DFT results

Formula & Symmetry & Case & Functional & Remark & Result \\
\hline
wurtzite zinc monoxide & P63mc, #186 & Se_O center, charge +2, atom: Zn with 4 O at 1.91 to 2.18 Å, 1 Se at 2.61 Å and 2 Zn at 2.72 Å, 2.6 Å from the defect & r²SCAN & - & Bader charge of Zn (ground state) 1.25 e; change in the Bader charge of Zn (from the perfect crystal) -0.02 e \\
elementary step cyclo[C(CHCH)CHCHCHCHCH]* → cyclo[C(CCH)CHCHCHCHCH]* + H* on the Mo(110) surface & - & - & rev-vdW-DF2 & this method missed its lab check & activation barrier from the adsorbed reactant 0.48 eV \\
gaseous ZnCl2(NH3) & - & name: amminedichlorozinc & B2GP-PLYP-D3(BJ)//ωB97X-D3(BJ) & not checked against measurements & vertical ionization energy 10.68 eV; adiabatic ionization energy 9.89 eV; vertical electron affinity 0.17 eV; adiabatic electron affinity 0.42 eV; anion vertical detachment energy 1.73 eV \\
gas-phase dissociation Rh(hfac)(CO)2 → Rh(CO)2 + hfac & - & hfac: hexafluoroacetylacetonato & ωB97M-V//ωB97X-D3(BJ) & not checked against measurements & bond dissociation energy at 0 K 4.39 eV \\
a-Al2O3/a-In3GaZn2O8 stack & - & O atom (bonded to 1 H at 0.98 Å, 1 Zn at 2.13 Å and 2 In at 2.20 to 2.32 Å; bonded to the added H; 7.3 Å into the amorphous In3GaZn2O8 from the interface) at an O vacancy with added 2 H (charge +4; 5.7 Å into the amorphous In3GaZn2O8 from the interface) in a stack & HSE06 ΔSCF & atoms' shifts narrowly missed their lab check; one small model of the interface; includes a wider rearrangement of the stack; the passivant doesn't stay bonded at the defect; the defect has rebonded away from its first site & core-level O 1s binding-energy shift (relative to the same atom without the defect) 3.21 eV \\
the aqueous cleavage of the Si-C bond of Si(CH2SiH3)2F-CH2SiH3 (a cluster model of SiC or SiCO) by acid hydrolysis with H3O⁺ & - & 3 further explicit waters, etchant at 1 mol/L, direct path with no adduct & r2SCAN-D4/SMD//B3LYP-D4 & this method missed its lab check; the change with temperature is unreliable; probably too high, as the hydronium must stay beside the bond & log10 of the Eyring rate per bond in s⁻¹ (80 °C, 1 mol/L of etchant) -12.5; log10 of the Eyring rate per bond in s⁻¹ (160 °C, 1 mol/L of etchant) -9.4 \\
β-Si3N4 & P63/m & Fe on Si's site, charge +1, spin 5/2, about Cs symmetry, nucleus: Fe with 4 N at 1.84 to 2.00 Å, part of the defect and with the most spin & PBEsol on HSE06 geometries & transition-metal guests' couplings missed their lab check; a state with opposed spins is lower; not HSE06's ground state; not a gapped ground state in this method; the orbital term is left out, and may be large & isotropic ⁵⁷Fe hyperfine coupling a -7.79 MHz; axial ⁵⁷Fe hyperfine coupling b (A∥ = a + 2b) -2.80 MHz \\
Fd-3m Ge_(1−x)P_x with x = 1.85% (8.1×10²⁰ substitutional P atoms per cm³) & - & non-SOC calculation, ordered array of neutral impurities, host at its undoped r2SCAN lattice constants, conduction band edge defined at L & LAK on r2SCAN geometries & not checked against measurements & energy of the conduction valley at Γ relative to the band edge (undoped host) 0.032 eV; energy of the conduction valley at 0.81 of the way from Γ to X relative to the band edge (undoped host) 0.300 eV; change on doping in the energy of the conduction valley at 0.81 of the way from Γ to X relative to the band edge 0.059 eV \\
Ge-substituted polar orthorhombic ZrO2 (6.25% of cation sites) with plane-by-plane dopant filling of adjacent cation planes normal to the Pca2_1 c axis & - & mechanically free, Zr30Ge2O64 cell, lowest of the unconstrained pathways found for reversing the polarization of 32 formula units & HSE06 on r2SCAN+rVV10 geometries & not checked against measurements & switching barrier 1.5 meV per formula unit \\
Si-F bond breaking on halogen-etched silicon with H2O as the attacking species (SiH2(SiH3)-F cluster, aq.) & - & in neat water with 3 additional explicit waters, associative route & LC-ωPBE-D3(BJ)/SMD//B3LYP-D4 & this method missed its lab check; the change with temperature is unreliable & log10 of the Eyring rate per bond in s⁻¹ (80 °C, in pure water) 2.4; log10 of the Eyring rate per bond in s⁻¹ (160 °C, in pure water) 2.8 \\
alpha-Al2O3 & R-3c & W on Al's site, neutral, 3 unpaired electrons & GGA-PBEsol & - & distance from W to O (the 3 nearest O) 2.04 Å; stretching force constant between W and O (the 3 nearest O) 14.2 eV/Å²; distance from W to O (the 4th to 6th nearest O) 2.08 Å; stretching force constant between W and O (the 4th to 6th nearest O) 10.7 eV/Å² \\
Si (elemental silicon) & Fd-3m, #227 & ordered alloy with Bi substituting for 1 of 16 Si atoms, neutral Si15Bi supercell, space group F-43m, (111)[11-2] shear, all other stress components relaxed & RPBE & - & true shear stress (at 42% shear strain) 6.04 GPa; true shear stress (at 45.5% shear strain) 5.63 GPa \\